BaNb₆O₁₆ (Amm2); r²SCANh; computed band gap 2.9 eV
FrCrSe₂ (R3̄m); MS2; formation energy -0.9 eV per atom